First-principles data

yttrium scandium indium nitride Y2Sc5InN8 (R3m, no. 160), C at the N position (C_N) (site 3 of 8), 1 of 24 replaced by r2SCAN+D3(BJ) -> net spin moment of the cell 1 μB, largest spin moment on one atom 0.558 μB
KGdTe2 (R-3m), neutral Gd vacancy, 28-atom cell by HSE06 -> net spin moment of the cell 39 μB, largest spin moment on one atom 6.895 μB
InGa3Al3As7 (R3m), neutral Al-on-As antisite (site 3 of 7), 42-atom cell by LDA (remark: doubtful: the moment doesn't fit the electron count, so bands are partly filled on this k-mesh) -> net spin moment of the cell 0.999 μB, largest spin moment on one atom 0.258 μB
ZrBrCl, Se at the Cl position (Se_Cl) in a sheet, 8.33% Se doping by HSE06 -> net spin moment of the cell 1 μB, largest spin moment on one atom 0.498 μB
Cd2Hg5Te7 (I-4m2), neutral Cd vacancy, 28-atom cell by r2SCAN (remark: doubtful) -> net spin moment of the cell 0.005 μB
Ta2Ru3Si2 (R3m), neutral Si-on-Ru antisite (site 1 of 3), 28-atom cell by r2SCAN (remark: doubtful: the moment doesn't fit the electron count, so bands are partly filled on this k-mesh) -> net spin moment of the cell 0.759 μB, largest spin moment on one atom 0.069 μB
K2MgH4Cr2O10 (P-1), Cl substituting for O (site 2 of 5), 1 in 20 by PBEsol+SOC -> net spin moment of the cell 1.001 μB, largest spin moment on one atom 0.815 μB, largest orbital moment on one atom, in size 0.022 μB
huntite-type YbAl3B4O12, neutral missing B atom (V_B) (site 1 of 2), 40-atom supercell by TASK (remark: 4f levels left out; 4f moments left out) -> net spin moment of the cell 3 μB, largest spin moment on one atom 0.827 μB
CaTiGeO5 (C2/c), Cl substituting for O (next to 1 Ge), 1 in 20 by r2SCAN+rVV10 -> net spin moment of the cell 1 μB, largest spin moment on one atom 0.411 μB
MgLa2TiO6 (P21/c), Eu substituting for La, 1 in 8 by PBEsol -> net spin moment of the cell 6 μB, largest spin moment on one atom 6.075 μB
α-quartz GeO2 (P3121, no. 152), Ir at the Ge position (Ir_Ge), 1 of 9 replaced by rSCAN -> net spin moment of the cell 1 μB, largest spin moment on one atom 0.643 μB
orthorhombic Sb2S3, Ge at the Sb position (Ge_Sb) (3-fold site), 1 of 16 replaced by BEEF-vdW -> net spin moment of the cell 0.999 μB, largest spin moment on one atom 0.220 μB
potassium scandium thallium iodide K2ScTlI6 (R3, no. 146), neutral missing I atom (V_I) (site 2 of 2), 30-atom supercell by PBEsol -> net spin moment of the cell 1 μB, largest spin moment on one atom 0.341 μB
Bi3Te2S (P-3m1), Cd substituting for Bi (next to 3 Bi), 1 in 18 by MS-B86bl (remark: doubtful: the moment doesn't fit the electron count, so bands are partly filled on this k-mesh) -> net spin moment of the cell 0.548 μB, largest spin moment on one atom 0.043 μB
hilgardite-1A (Ca2H2B5O10Cl) (P1), neutral H vacancy (site 1 of 2), 40-atom cell by TASK -> net spin moment of the cell 1 μB, largest spin moment on one atom 0.547 μB
lithium mercury bromide Li2HgBr4 (P-42m, no. 111), neutral missing Li atom (V_Li), 28-atom supercell by optB88-vdW -> net spin moment of the cell 0.998 μB, largest spin moment on one atom 0.193 μB
cadmium zinc sulfide CdZn2S3 (Cm, no. 8), neutral missing Zn atom (V_Zn) (site 4 of 4), 36-atom supercell by DD-RSH-CAM (remark: doubtful) -> net spin moment of the cell 2 μB
HMnOCl (Cmc21), neutral Mn vacancy, 32-atom cell by LDA -> net spin moment of the cell 5.034 μB, largest spin moment on one atom 4.773 μB
AlB2As3 (P3m1, no. 156), Si at the As position (Si_As) (next to 3 Al and 1 B), 1 of 27 replaced by LDA (remark: doubtful) -> net spin moment of the cell 0.004 μB, largest spin moment on one atom 0.000 μB
silver cadmium aluminum telluride AgCdAlTe3 (Cm, no. 8), Co at the Al position (Co_Al), 1 of 6 replaced by HSE06+SOC (remark: doubtful) -> net spin moment of the cell 2.042 μB
kusachiite (Bi2CuO4), Pb at the Bi position (Pb_Bi), 1 of 8 replaced by r2SCAN (remark: not the ground state) -> net spin moment of the cell 3 μB, largest spin moment on one atom 0.583 μB
Mg3BN3 (P4/mmm), Li substituting for Mg (4-fold site), 1 in 24 by TASK (remark: doubtful) -> net spin moment of the cell 0.133 μB, largest spin moment on one atom 0.025 μB
Ruddlesden-Popper Ba2ZrO4 (I4/mmm, no. 139), Rh at the Zr position (Rh_Zr), 1 of 5 replaced by PBEsol+SOC -> net spin moment of the cell 0.954 μB, largest spin moment on one atom 0.534 μB, largest orbital moment on one atom, in size 0.472 μB
orthorhombic zinc silicon nitride, boron atom occupying a zinc lattice site, 1/8 substitution by GAM -> net spin moment of the cell 1 μB, largest spin moment on one atom 0.078 μB
baryte (BaSO4), neutral missing Ba atom (V_Ba), 48-atom supercell by r2SCAN+D3(BJ) -> net spin moment of the cell 2 μB, largest spin moment on one atom 0.162 μB
Ti3CrN4 (Pmmm), neutral N vacancy (site 3 of 3), 32-atom cell by PBEsol (remark: doubtful) -> net spin moment of the cell 6.873 μB
YbRh2 (Fd-3m), neutral Rh-on-Yb antisite, 24-atom cell by OFR2 (remark: doubtful; 4f moments left out) -> net spin moment of the cell 0.919 μB
Sr2MnZnO2S2 (Cm, no. 8), neutral missing Zn atom (V_Zn), 32-atom supercell by AK13 -> net spin moment of the cell 0.000 μB, largest spin moment on one atom 4.346 μB
BaLaNiBiO6 (Cm), P substituting for Bi, 1 in 4 by r2SCAN+rVV10 -> net spin moment of the cell 8 μB, largest spin moment on one atom 1.653 μB
half-Heusler TiPtGe, vanadium at the Ge position, 12.5% V doping by LAK -> net spin moment of the cell 1.002 μB, largest spin moment on one atom 1.560 μB
chalcopyrite MgSiAs2, Ru at the Mg position (Ru_Mg), 1 of 10 replaced by r2SCAN -> net spin moment of the cell 2 μB, largest spin moment on one atom 1.176 μB
L12 FePd3 (Pm-3m, no. 221), Pb at the Pd position (Pb_Pd), 1 of 24 replaced by HSE06 (remark: doubtful) -> net spin moment of the cell 35.02 μB